Within HSE03, rhombohedral Ta₅Nb₂Co₆ (101̄1) (R3̄m) (4.2 Å film) is found to have a net spin moment of 0.53 μ_B/atom.

tetragonal Cs₂IrCl₄IBr (I4mm) was studied in DFT-LDA, where its net spin moment equals 0.10 μ_B/atom.

Within HSE12s, GdNi4As2 (P42/mnm) is found to have a net spin moment of 1.42 μ_B/atom.

monoclinic VNbO₄ (001) (P2/c) (7.5 Å film) was studied in v2-sregTM, where its net spin moment equals 0.33 μ_B/atom.

Within r²SCAN, Ba3FeSn2O9 (P-3m1) is found to have a net spin moment of 0.27 μ_B/atom.

Within vdW-DF, the (110) surface of TiFe2Rh (F-43m) (6.2 Å film) (remark: doubtful) is found to have a net spin moment of 1.13 μ_B/atom.

tetragonal Zr₄Ir₄FeCoNi₂Al₄ (I4̄2m) was studied in GAM, where its net spin moment equals 0.16 μ_B/atom.

Within TASK, rhombohedral Fe₂Co₂Al (0001) (R3̄m) (12.4 Å film) is found to have a net spin moment of 1.70 μ_B/atom.

Within HSE, tetragonal Co₃Al (I4/mmm) is found to have a net spin moment of 1.30 μ_B/atom.

Within GGA-PBEsol, orthorhombic Co₃Si (Cmcm) is found to have a net spin moment of 0.71 μ_B/atom.

cubic VCrFe₂ (110) (F4̄3m) (8.0 Å film) was studied in AM05 (remark: doubtful), where its net spin moment equals 0.76 μ_B/atom.

tetragonal Ni₈P (100) (I4/mmm) (10.9 Å film) was studied in r²SCAN, where its net spin moment equals 0.52 μ_B/atom.

tetragonal MoIr₂Co (I4/mmm) was studied in r²SCAN+rVV10, where its net spin moment equals 0.46 μ_B/atom.

Within r²SCAN+rVV10, the (11-20) surface of InMnVF6 (P312) (5.5 Å film) is found to have a net spin moment of 0.78 μ_B/atom.

tetragonal RhCo₄ (I4/mmm) was studied in GGA-PBEsol, where its net spin moment equals 1.41 μ_B/atom.

Within r²SCAN+rVV10, the (110) surface of VMnAl2 (F-43m) (12.4 Å film) (remark: doubtful) is found to have a net spin moment of 0.18 μ_B/atom.

monoclinic BaAgVTe₃ (010) (P2₁/m) (8.5 Å film) was studied in MS1, where its net spin moment equals 0.33 μ_B/atom.

tetragonal FeRuCo₄Ga₈ (P4/mmm) was studied in GGA-PBEsol, where its net spin moment equals 0.05 μ_B/atom.

Within DFT-LDA, the (100) surface of CeIr2Sn2 (P4/nmm) (8.8 Å film) is found to have a net spin moment of 0.01 μ_B/atom.

Within HISS, tetragonal Co₄Ni₅ (001) (I4/mmm) (6.9 Å film) (remark: doubtful: the run may have ended in a false, metastable or unconverged electronic or spin state) is found to have a net spin moment of 1.44 μ_B/atom.

Within r²SCAN, a slab model of the (100) surface of PtZn₃ (about 8 Å thick, with Co for the outermost Pt) (remark: doubtful) is found to have a net spin moment of 0.19 μ_B/atom.

Within GGA-PBEsol, monoclinic Co₂PdPtNi₅ (Cm) is found to have a net spin moment of 0.85 μ_B/atom.

Within HSE, triclinic CoPt₄Cu₅ (100) (P1̄) (8.5 Å film) is found to have a net spin moment of 0.32 μ_B/atom.

A slab model of the (001) surface of MnNi₂ (about 11 Å thick ({100} on the underlying cubic axes), with Co for the outermost Mn) was studied in BEEF-vdW, where its net spin moment equals 1.32 μ_B/atom.

MnRh2Pd6 (C2/m) was studied in DFT-LDA (remark: not the ground state), where its net spin moment equals 0.37 μ_B/atom.

Within HSE, a slab model of the (010) surface of TiSiO₄ (about 9 Å thick (on the ordered crystal's own axes), with Se for the outermost O) (remark: doubtful: the run may have ended in a false, metastable or unconverged electronic or spin state) is found to have a net spin moment of 0.07 μ_B/atom.

tetragonal Fe₄Ni₅ (100) (I4/mmm) (3.8 Å film) was studied in HSE, where its net spin moment equals 1.84 μ_B/atom.

tetragonal Ir₅CoAl₄ (110) (P4/mmm) (4.2 Å film) was studied in HSE, where its net spin moment equals 0.32 μ_B/atom.

ErPd2Sn (Fm-3m) was studied in HSE, where its net spin moment equals 0.76 μ_B/atom.

Within GGA-PBEsol, cubic GdP (110) (Fm3̄m) (10.0 Å film) is found to have a net spin moment of 3.50 μ_B/atom.

A (010) film of IrCo (about 8 Å thick ({0001} on the underlying hexagonal axes), with Pt for the outermost Co) was studied in BEEF-vdW, where its net spin moment equals 0.45 μ_B/atom.

Within PBEsol+SOC, LaUW2B8 (Amm2) is found to have a net spin moment of 0.03 μ_B/atom.